DFT results

Crystal, Space group, System, Method, Result
Sr2TaVO6, C2/m, "gap: own, wavelength: 589, thickness: 500", "r²SCAN+U with independent particles and r²SCAN+U's gap, at long wavelengths", n(0) (IPA) 2.30; independent-particle birefringence Δn in the long-wavelength limit 0.086
ZnVSiO4, Imma, -, r²SCAN+U, computed E_gap 1.74 eV